formula; functional; remark; intrinsic forward barrier from the minimum immediately before the transition state [eV]; reverse barrier height measured from the first local minimum past the saddle point [eV]
reaction cyclo[CH(SiCl)CHCHCHCH]* → (Cp)* + SiCl* on CoSi2(110); non-spin-polarized r2SCAN+rVV10//rev-vdW-DF2 in VASP; "the same calculation in rev-vdW-DF2 missed its lab check; these minima needn't be the lowest"; 0.478; 1.191